According to r2SCAN+rVV10, a shorted capacitor of polar (Pca21) HfO2 (001) between Hf(0001) electrodes (8 cation planes thick, hcp Hf strained to fit the film, abrupt single-domain model, polarization counted from cubic fluorite, at the interface that the polarization points away from) (remark: not checked against measurements; the electrode is strained by up to 5.6%) has a surface density of contacts between the film's O and the electrode's Hf of 22.9 per nm², a d$_{min}$(O_film–Hf_electrode) of 2.15 Å, a mean interfacial bond length between film O and electrode Hf of 2.25 Å, a surface density of atomic contacts between the film's hafnium and the electrode's hafnium of 28.0 per nm², a d$_{min}$(film Hf–electrode Hf) of 3.10 Å and an average Hf(film)–Hf(electrode) contact distance of 3.56 Å.